Computed values

Task: estimate the G0W0@ωB97X-D3(BJ)//ωB97X-D3(BJ) result for gaseous GeCl2 (name: germanium dichloride) (remark: not checked against measurements).
Answer: BE of occupied level 7 (levels counted from the highest, degeneracies grouped) 24.6 eV and BE of occupied level 8 (levels counted from the highest, degeneracies grouped) 25.5 eV